DFT results

Compound & Case & Method & Remark & k∥-conserving fraction of electron reflection & Interband reflection probability of electrons \\
\hline
hcp Ru(10-10) with one adsorbed S atom per cell & cut with its top layer 0.78 Å above the next, 92 Å² surface cell & DFT-r2SCAN & not checked against measurements & 0.76 & 0.55 \\
CsCl-type RhAl(110) + 1 adsorbed Al atom per cell & 100 Å² surface supercell & DFT-r2SCAN & not checked against measurements; a wider cell would probably scatter more & 0.90 & 0.09 \\